Simulation summary

According to r²SCAN, a neutral In vacancy in Ni6In2N (P4/mmm) (36-atom cell, from the pure elements) has a defect formation energy of 2.1 eV. At the r²SCAN level, ZrCrB (001) (P4/nmm, tetragonal) (6.7-Å-thick slab) shows a work function of 3.6 eV. At the vdW-DF3-opt2 level, ZnPbF6 (10-10) (R-3, rhombohedral) (4.6-Å-thick slab) (remark: doubtful: it includes the strain energy of another functional's geometry) shows a surface energy γ of 0.6 J/m2. According to DFT-LDA, SrCa5Ga4P8 (C2, monoclinic) (remark: doubtful: it includes the strain energy of another functional's geometry) has a Sr3Ga2P4–Ca3Ga2P4 mixing energy (C2/c endmembers as reference) of 15.96 meV per atom.